Calculated properties

With HSE06, we obtain for a neutral Ir vacancy defect (next to 6 Fe and 6 Ir) in Fe1 Ir2 in P2$_1$/m, monoclinic (Ir-rich limit, 24-atom supercell) (remark: doubtful: it includes the strain energy of another functional's geometry) a formation energy of 1.85 eV.
With MACE-MPA-0 (machine-learned potential), we obtain for a neutral Au vacancy defect in Au1 Nb2 Ta3 in P4/mmm, tetragonal (relative to the pure elements, supercell of 24 atoms) a formation energy of 2.34 eV.
With rVV10, we obtain for a neutral In-on-Se antisite (site 1 of 3) in In4Se3S in R3m (32-atom cell, from the pure elements) (remark: doubtful) a formation energy of 2.27 eV.
Calculations on neutral Ga on the Se site in Cr2 Ga1 Se4 in Fd$\bar{3}$m, cubic (relative to the pure elements, supercell of 28 atoms) with r2SCAN+rVV10 (remark: doubtful: it includes the strain energy of another functional's geometry) yield a formation energy of 2.33 eV.
With r²SCAN, we obtain for a neutral As vacancy (site 1 of 6) in In6GaPAs6 in Imm2 (28-atom cell, from the pure elements) a formation energy of 2.68 eV.
With r²SCAN, we obtain for a neutral V vacancy in K2VBr6 in Fm-3m (36-atom cell, from the pure elements) (remark: doubtful) a formation energy of 7.85 eV.
Calculations on neutral Rh on the Al site in Al3 Nb2 Rh1 in P6$_3$/mmc, hexagonal (relative to the pure elements, supercell of 36 atoms) with HSE06 (remark: doubtful: it includes the strain energy of another functional's geometry) yield a formation energy of 0.40 eV.
Calculations on a neutral Se-on-Ge antisite (site 7 of 7) in SnGe7SeTe7 in P1 (32-atom cell, from the pure elements) with LDA (remark: doubtful: it includes the strain energy of another functional's geometry) yield a formation energy of 0.95 eV.
Calculations on a neutral Cu vacancy defect (site 4 of 5) in Cu10 In1 La1 in Pmmm, orthorhombic (relative to the pure elements, supercell of 24 atoms) with r²SCAN yield a formation energy of 0.54 eV.
With PBEsol, we obtain for the neutral H interstitial in Pb8 S1 Se3 Te4 in R$\bar{3}$m, rhombohedral (relative to the pure elements, supercell of 32 atoms) a formation energy of 1.00 eV.
With PBEsol, we obtain for a neutral Zr vacancy defect (next to 4 S and 2 Se) in a sheet of S2 Se3 Te1 Zr3 (relative to the pure elements, supercell of 27 atoms) a formation energy of 5.76 eV.
Calculations on neutral Ir on the Ca site in Ca2 Ga4 Ir3 Zn1 in P$\bar{4}$m2, tetragonal (relative to the pure elements, supercell of 30 atoms) with HSE06 (remark: doubtful: it includes the strain energy of another functional's geometry) yield a formation energy of 3.12 eV.
Calculations on neutral Ta on the Mo site in Mo1 Ta3 in P$\bar{1}$, triclinic (Ta-rich limit, 32-atom supercell) with PET-MAD-S 1.6 (machine-learned potential) yield a formation energy of -0.13 eV.
Calculations on a neutral Zn vacancy (site 3 of 3) in Sr4Zn3Ga in Pmm2 (32-atom cell, from the pure elements) with PBEsol yield a formation energy of 0.71 eV.
With r2SCAN+D3(BJ)-ATM, we obtain for neutral Ga on the Al site (next to 4 Al and 8 Cu) in Al4 Cu7 Ga1 in P$\bar{1}$, triclinic (relative to the pure elements, supercell of 24 atoms) a formation energy of 0.30 eV.
Calculations on neutral Ta on the Na site in Bi2 Na1 O6 Ta1 in R3, rhombohedral (relative to the pure elements, supercell of 40 atoms) with HSE06 (remark: doubtful: it includes the strain energy of another functional's geometry) yield a formation energy of 1.71 eV.
With HSE06, we obtain for a neutral O vacancy (site 1 of 2) in monoclinic BaCO3 in P21/m (40-atom cell, from the pure elements) a formation energy of 4.87 eV.
With r2SCAN+D4, we obtain for a neutral P vacancy defect (site 1 of 2) in Al3 N2 P1 in Cm, monoclinic (relative to the pure elements, supercell of 36 atoms) a formation energy of 2.00 eV.
Calculations on a neutral C vacancy defect (next to 6 Mo) in C4 Mo2 Ta1 W1 in P3m1, trigonal (relative to the pure elements, supercell of 32 atoms) with r²SCAN yield a formation energy of 2.02 eV.
Calculations on a neutral Al vacancy defect (next to 8 Al and 4 Cu) in Al7 Cu1 in P1, triclinic (Al-rich limit, 32-atom supercell) with TM (remark: doubtful: it includes the strain energy of another functional's geometry) yield a formation energy of 0.96 eV.
With r²SCAN, we obtain for a neutral Zn vacancy defect (site 1 of 2) in Cu1 Hf5 Zn4 in P4/mmm, tetragonal (relative to the pure elements, supercell of 40 atoms) a formation energy of 1.89 eV.
With rMS-RPBEl, we obtain for neutral vanadium on the Mg site (site 3 of 3) in Fe1 Mg6 O8 V1 in P4/mmm, tetragonal (relative to the pure elements, supercell of 32 atoms) (remark: doubtful: it includes the strain energy of another functional's geometry) a formation energy of 1.72 eV.
With WC, we obtain for a neutral Ti vacancy defect (site 1 of 2) in Bi1 Ti6 Zn1 in P$\bar{6}$m2, hexagonal (relative to the pure elements, supercell of 24 atoms) (remark: doubtful: it includes the strain energy of another functional's geometry) a formation energy of 1.61 eV.
Calculations on a neutral Ba vacancy defect in Ba2 Rh1 in P$\bar{3}$m1, trigonal (Ba-rich limit, 27-atom supercell) with PET-OMat-S (machine-learned potential) yield a formation energy of 2.21 eV.